Computed values

| Crystal | System | Method | net atomic charge of bismuth in the Hirshfeld scheme [e] | Partial charge per OH ligand by Hirshfeld partitioning [e] | Unpaired spin population on bismuth from Hirshfeld analysis | Hirshfeld spin population per hydroxo ligand |
|---|---|---|---|---|---|---|
| gaseous Bi(OH)2 | name: dihydroxobismuth | ωB97X-D3(BJ) | 0.49 | -0.24 | 0.88 | 0.06 |